DFT results

We ran PBE+D3(BJ) on Hf2P3I3 (Pm) ((001) plane strained biaxially by +2%) and found that its mean atomic volume is 29.7 Å³ per atom.